Calculated properties

HSEsol run on lanthanum yttrium selenide (LaY4Se5) (R-3m, no. 166), (11-20) surface, film thickness 4.0 Å finished: work function Φ = 2.93 eV
DFT-PBEsol run on tetragonal MoGe2 (100) surface, film thickness 4.9 Å finished: work function Φ = 4.74 eV
DFT-PBEsol run on intermetallic Fe2Ni3Cu (101) surface (P4/mmm, no. 123), film thickness 12.1 Å finished: work function Φ = 4.52 eV
DFT (r2SCAN) run on Ca4Ga2Al (R-3m), (0001) surface, 16.7 Å film finished: work function Φ = 2.39 eV